Simulation summary

compound, symmetry, case, theory, ionization potential (IP) [eV], experiment
BeCdZnSe3(11-20) surface, #156, slab thickness = 5.9 Å, PBEsol+D3(BJ), 5.83, -
InAl2N3, P3m1, "(11-20) surface, 8.1 Å film", r²SCAN, 5.28, -
MoO3-II, -, "ultrathin sheet, 2L", GGA-PBEsol, 8.22, MoO3 (Pnma): ionisation energy = 9.5 eV
wurtzite GaP(10-10) surface, -, slab thickness = 13.3 Å, GGA-PBEsol, 5.20, GaP (F-43m): ionisation energy = 6.01 eV